Computed values

With r2SCAN, we obtain for orthorhombic Cd₂Sr (Imma, no. 74) a net magnetization of 0.00 Bohr magnetons per atom. Calculations on cubic IrAsTe (P2₁3, no. 198) with r2SCAN yield a net magnetization of 0.00 Bohr magnetons per atom. Calculations on triclinic Li₂C₂N₈·2H₂O (P1̄, no. 2) with r²SCAN+D4 yield a net magnetization of 0.00 Bohr magnetons per atom. Calculations on monoclinic ordered Mg₀.₈Zn₀.₂O (C2/m, no. 12) with HSE06 yield a net magnetization of 0.00 Bohr magnetons per atom. Calculations on orthorhombic ZnZr₃N (Cmcm, no. 63) with r2SCAN yield a net magnetization of 0.00 Bohr magnetons per atom. With r2SCAN, we obtain for hexagonal OsRe₃Gd₂ (P6₃/mmc, no. 194) a net magnetization of 2.26 Bohr magnetons per atom. With r²SCAN+rVV10, we obtain for hexagonal Pt₂LuB (P6₂22, no. 180) a net magnetization of 0.00 Bohr magnetons per atom. With r2SCAN, we obtain for orthorhombic Th₂CeO₆ (Immm, no. 71) a net magnetization of 0.00 Bohr magnetons per atom. With PBEsol, we obtain for orthorhombic Sc₅AsSe₄ (Immm, no. 71) a net magnetization of 0.00 Bohr magnetons per atom. With r2SCAN, we obtain for monoclinic GaMn₅ (C2/m, no. 12) a net magnetization of 0.00 Bohr magnetons per atom. With HSEsol, we obtain for tetragonal Be₇Mg₈GeTe₁₆ (I4̄, no. 82) a net magnetization of 0.00 Bohr magnetons per atom. Calculations on monoclinic Nb₆K₃SBr₁₇ (C2/c, no. 15) with r²SCAN+rVV10 yield a net magnetization of 0.00 Bohr magnetons per atom. Calculations on Zr63Zn (Im-3m) with r2SCAN (remark: the magnetic order is undecided) yield a net magnetization of 0.02 Bohr magnetons per atom. With r²SCAN+rVV10, we obtain for monoclinic Bi₁₆Al₃₁MoSb₁₆ (C2, no. 5) a net magnetization of 0.05 Bohr magnetons per atom. Calculations on trigonal Zn₄Mg₇PbO₁₂ (P3m1, no. 156) with r²SCANh yield a net magnetization of 0.00 Bohr magnetons per atom. With r2SCAN, we obtain for monoclinic HfSc₅C₄ (C2/m, no. 12) a net magnetization of 0.11 Bohr magnetons per atom. Calculations on cubic Cr₄InLiS₈ (F4̄3m, no. 216) with r²SCAN+U yield a net magnetization of 0.86 Bohr magnetons per atom. Calculations on K2HgSnS4 (I-42m) with r²SCAN+rVV10 yield a net magnetization of 0.00 Bohr magnetons per atom. With r²SCAN+rVV10, we obtain for monoclinic In₃YN₄ (Cm, no. 8) a net magnetization of 0.00 Bohr magnetons per atom. Calculations on monoclinic WV₃Sb₄O₂₀ (P2, no. 3) with r²SCAN+rVV10 yield a net magnetization of 0.00 Bohr magnetons per atom. Calculations on NbNi2 (Fd-3m) with r2SCAN yield a net magnetization of 0.47 Bohr magnetons per atom. With r²SCAN+U, we obtain for monoclinic MnLaCaSbO₆ (Pc, no. 7) a net magnetization of 0.00 Bohr magnetons per atom. Calculations on orthorhombic CoTa₄C₂ (Cmcm, no. 63) with r2SCAN yield a net magnetization of 0.00 Bohr magnetons per atom. With r²SCAN+U, we obtain for tetragonal Mo₅Fe₅Sr₉NaO₃₀ (I4̄, no. 82) a net magnetization of 0.00 Bohr magnetons per atom.